Calculated properties

formula & symmetry & functional & remark & result \\
\hline
monoclinic Na₄FeO₃ & Cc & r²SCAN+U & - & calculated least direct gap 1.98 eV \\
monoclinic Ba₄P₂O & P2₁/c & HSEsol & - & calculated least direct gap 1.54 eV; calculated band gap with spin-orbit coupling 1.53 eV; density 4.84 g/cm³; energy above competing phases -11 meV/atom \\
HgGa4P4Se & Cm & HSE06 hybrid DFT & - & calculated least direct gap 2.00 eV; calculated band gap with spin-orbit coupling 1.95 eV; density 5.19 g/cm³; energy above competing phases 22 meV/atom \\
tetragonal KCuO & I4/mmm & r²SCAN+U & - & calculated least direct gap 2.07 eV \\
orthorhombic BaPb₃Te₄ & Cmmm & HSE06 hybrid DFT & - & calculated least direct gap 1.49 eV \\
trigonal Li₂ThN₂ & P-3m1 & HSE06 hybrid DFT & - & calculated least direct gap 3.46 eV \\
orthorhombic Cu₂ZnInGaSe₅ & C222₁ & HSE06 hybrid DFT & - & calculated least direct gap 1.27 eV; density 5.47 g/cm³; energy above competing phases 5 meV/atom \\
tetragonal SrSmFeO₄ & I4mm & HSE06 hybrid DFT & 4f levels left out & calculated least direct gap 3.61 eV \\
monoclinic Ag₂MgSiSe₃S & Cm & r2SCAN meta-GGA & - & calculated least direct gap 1.44 eV \\
Ba4SiP4 & P-43n & HSE06 hybrid DFT & - & calculated least direct gap 1.74 eV; density 4.20 g/cm³; energy above competing phases -38 meV/atom \\
AsS2 & P21 & r²SCAN+rVV10 & - & calculated least direct gap 1.43 eV \\
trigonal KPbIO₆ & P312 & HSE06 hybrid DFT & - & calculated least direct gap 3.28 eV; density 5.12 g/cm³; energy above competing phases 32 meV/atom \\